Simulation summary

At the r²SCAN+rVV10 level, PbAlCl5 (space group C2/c, No. 15) shows a n(Pb 6s) per atom summed over filled states of 2.0, an occupied Pb 6s band centre relative to the VBM of -6.40 eV, a n(Pb 6p) per atom summed over filled states of 1.2, a n(Al 3p) per atom summed over filled states of 1.4, a n(Cl 3p) per atom summed over filled states of 5.5 and an occupied Cl 3p band centre relative to the VBM of -2.52 eV. At the r²SCAN+rVV10 level, Rb2DyYTe4 (space group P2/m, No. 10) shows a n(Te 5p) per atom summed over filled states of 4.8 and an occupied Te 5p band centre relative to the VBM of -1.69 eV. According to r2SCAN meta-GGA, LaRh2As (space group Cmcm, No. 63) has a n(As 4s) per atom summed over filled states of 1.5, an occupied As 4s band center relative to the Fermi level of -12.36 eV, a n(As 4p) per atom summed over filled states of 3.4 and an occupied As 4p band center relative to the Fermi level of -4.78 eV. According to r2SCAN meta-GGA, Ba3Al(BO3)3 (space group R-3, No. 148) has a n(O 2p) per atom summed over filled states of 5.1 and an occupied O 2p band centre relative to the VBM of -2.49 eV. At the r²SCAN+rVV10 level, LaPtTe (space group C2/m) shows a n(Te 5s) per atom summed over filled states of 1.7, an occupied Te 5s band center relative to the Fermi level of -12.12 eV, a n(Te 5p) per atom summed over filled states of 4.4 and an occupied Te 5p band center relative to the Fermi level of -3.68 eV. According to r2SCAN meta-GGA, AgPb(SeO3)2 (space group C2/c, No. 15) has a n(Ag 4d) per atom summed over filled states of 9.4, an occupied Ag 4d band centre relative to the VBM of -3.10 eV, a n(Pb 6s) per atom summed over filled states of 1.9, an occupied Pb 6s band centre relative to the VBM of -5.58 eV, a n(Pb 6p) per atom summed over filled states of 0.9 and an occupied Pb 6p band centre relative to the VBM of -3.69 eV. According to r2SCAN meta-GGA, BaCu5P3 (space group Cmcm, No. 63) has a n(Ba 5p) per atom summed over filled states of 6.0, an occupied Ba 5p band center relative to the Fermi level of -13.34 eV, a n(Cu 3d) per atom summed over filled states of 9.7, an occupied Cu 3d band center relative to the Fermi level of -3.35 eV, a n(P 3p) per atom summed over filled states of 4.3 and an occupied P 3p band center relative to the Fermi level of -3.90 eV. According to r2SCAN meta-GGA, YPd5Sn (space group P4/mmm, No. 123) has a n(Y 4d) per atom summed over filled states of 2.0, an occupied Y 4d band center relative to the Fermi level of -2.81 eV, a n(Pd 4d) per atom summed over filled states of 9.4, an occupied Pd 4d band center relative to the Fermi level of -2.85 eV, a n(Sn 5s) per atom summed over filled states of 1.3 and an occupied Sn 5s band center relative to the Fermi level of -8.05 eV. At the r2SCAN meta-GGA level, Ca2Au3In5 (space group Cmc21) shows a n(Au 5d) per atom summed over filled states of 9.6, an occupied Au 5d band center relative to the Fermi level of -5.05 eV, a n(In 5s) per atom summed over filled states of 1.3, an occupied In 5s band center relative to the Fermi level of -5.52 eV, a n(In 5p) per atom summed over filled states of 2.4 and an occupied In 5p band center relative to the Fermi level of -3.01 eV. According to r²SCAN+U, K4MnO4 (space group P-1) has a n(K 3p) per atom summed over filled states of 5.9, an occupied K 3p band centre relative to the VBM of -14.02 eV, a n(Mn 3d) per atom summed over filled states of 4.9, an occupied Mn 3d band centre relative to the VBM of -4.08 eV, a n(O 2p) per atom summed over filled states of 5.1 and an occupied O 2p band centre relative to the VBM of -2.91 eV. According to r2SCAN meta-GGA, Pd2HfGa (space group P63/mmc, No. 194) has a n(Pd 4d) per atom summed over filled states of 9.2, an occupied Pd 4d band center relative to the Fermi level of -3.84 eV, a n(Hf 5d) per atom summed over filled states of 2.7, an occupied Hf 5d band center relative to the Fermi level of -2.65 eV, a n(Ga 4s) per atom summed over filled states of 1.2 and an occupied Ga 4s band center relative to the Fermi level of -6.93 eV. According to r2SCAN meta-GGA, Zr2PtGa2 (space group C2/m, No. 12) has a n(Zr 4d) per atom summed over filled states of 2.9, an occupied Zr 4d band center relative to the Fermi level of -1.97 eV, a n(Pt 5d) per atom summed over filled states of 8.8, an occupied Pt 5d band center relative to the Fermi level of -4.00 eV, a n(Ga 4s) per atom summed over filled states of 1.1 and an occupied Ga 4s band center relative to the Fermi level of -6.90 eV.